Computed values

1. Sc4RhAu2Ag (R-3m, #166): PBEsol V/N 18 Å3/atom
2. Mn4GaAl5(100) surface (C2/m, #12), 11.8 Å film: r2SCAN surface formation energy 1.7 J/m^2
3. Ir3Co4(010) surface (P-1, #2), 10.4 Å film: HSE06 (remark: doubtful: it includes the strain energy of another functional's geometry) surface formation energy 1.7 J/m^2
4. TaV3Ga2C2 (P3m1), Fe substituting for V (site 1 of 3), 16.7% Fe: LAK DOS near E_F (about ±0.4 eV) 0.474 states/eV per atom, degree of spin polarisation around E_F -6.83 %, maximum local spin moment 2.380 μB
5. InAlBP3(110) surface (Pmn21, #31), 10.5 Å film: HISS calculated lowest direct bandgap 1.395 eV
6. K3Na3Nb8P5O35 (R32, #155), fluorine substitutional on oxygen (site 6 of 7), 1 in 35: PBEsol ΔE_sub 0.7 eV
7. Bi3InSe6 (P21/m): r2SCAN (remark: doubtful: it includes the strain energy of another functional's geometry) heat of formation -0.4 eV per atom
8. Li2TeF6 (P312): LDA heat of formation -2.6 eV per atom